First-principles data

Zr2Co2Sn (Cmmm)
functional: HSE06
remark: doubtful: it relaxed to a cell whose proportions differ from the given one's by over 8%
formation energy: -0.24 eV/atom

TlMgZnBO3Br2 (R3)
functional: r²SCAN
formation energy: -2.00 eV/atom

In3AsO4 (P63)
functional: HSE06
formation energy: -1.04 eV/atom

NNbO2Sr (Ima2, #46)
functional: mBEEF
formation energy: -2.54 eV/atom

mercury cadmium telluride (HgCdTe2) (Pmc21, #26)
functional: r²SCAN
formation energy: -0.37 eV/atom

CN2Nb4 (I-4m2, #119)
functional: r²SCAN
formation energy: -0.97 eV/atom

Zr2Si3C5 (Imm2)
functional: rVV10+SOC
remark: doubtful: it includes the strain energy of another functional's geometry
formation energy: -0.11 eV/atom

barium zinc silicide (BaZn3Si) (I4mm, #107)
functional: r²SCAN
formation energy: -0.28 eV/atom

lithium thallium sulfide (LiTlS) (P4/nmm, #129)
functional: MACE-MPA-0 (machine-learned potential)
remark: doubtful: it includes the strain energy of another functional's geometry
formation energy: -0.81 eV/atom

Bi2GeSTe3 (R3m, #160)
functional: rev-vdW-DF2
formation energy: -0.31 eV/atom

KBC (P63/mmc)
functional: PET-OMAD-S (machine-learned potential)
formation energy: 0.18 eV/atom

hafnium titanium nitride (Hf3TiN4) (Cmmm, #65)
functional: PBEsol
formation energy: -1.87 eV/atom

strontium calcium telluride (Sr3CaTe4) (Cmmm, #65)
functional: r²SCAN
formation energy: -2.01 eV/atom

yttrium lutetium bismuth oxide (YLuBiO2) (I4mm, #107)
functional: optPBE-vdW
formation energy: -2.83 eV/atom

sodium gallium iodide (Na4GaI5) (C2/m, #12)
functional: r2SCAN+rVV10
formation energy: -1.43 eV/atom

cesium rubidium gold antimonide (Cs3Rb2AuSb2) (R-3m, #166)
functional: PBEsol
formation energy: -0.47 eV/atom

Bi2In4PSb (I-4, #82)
functional: PET-MAD-S 1.6+D3(BJ) (machine-learned potential)
formation energy: -0.14 eV/atom

Ca6FNPb2 (Fm-3m, #225)
functional: mBEEF
formation energy: -1.31 eV/atom

Nb5Ir intermetallic (Cmmm, #65)
functional: HSE06
formation energy: -0.35 eV/atom

Ga2Al5P4Sb3 (R3m)
functional: r2SCAN+rVV10
formation energy: -0.40 eV/atom

Mg2STe (Pm, #6)
functional: r²SCAN
formation energy: -1.33 eV/atom

magnesium cadmium tin telluride (Mg2CdSn2Te5) (R3m, #160)
functional: LDA
formation energy: -0.37 eV/atom

SbTe5 (P2/m, #10)
functional: optB86b-vdW
remark: doubtful: it includes the strain energy of another functional's geometry
formation energy: -0.01 eV/atom

Sc2SeTe (R3m, #160)
functional: rev-vdW-DF2
remark: doubtful: it includes the strain energy of another functional's geometry
formation energy: -1.44 eV/atom

lanthanum platinum selenide (La2PtSe) (P4/mmm, #123)
functional: MACE-MPA-0 (machine-learned potential)
formation energy: -1.54 eV/atom

Ca2AgIn intermetallic (P4/mmm, #123)
functional: r²SCAN
formation energy: -0.42 eV/atom

BaCaAu2Ag2 intermetallic (P-3m1, #164)
functional: SevenNet-l3i5 (machine-learned potential)
formation energy: -0.55 eV/atom

cesium magnesium arsenide (CsMgAs) (P4/nmm, #129)
functional: r²SCAN
formation energy: -0.84 eV/atom

Au2CsRbSe4Te2 (C2, #5)
functional: PBEsol
formation energy: -0.44 eV/atom

barium platinum nickel arsenide (BaPtNiAs2) (I-4m2, #119)
functional: r²SCAN
formation energy: -0.75 eV/atom

hafnium titanium sulfide (HfTiS4) (Pmn21, #31)
functional: PBEsol
formation energy: -1.33 eV/atom

scandium manganese niobium oxide (Sc2MnNbO7) (Cm, #8)
functional: vdW-DF-cx
remark: doubtful: it includes the strain energy of another functional's geometry
formation energy: -2.96 eV/atom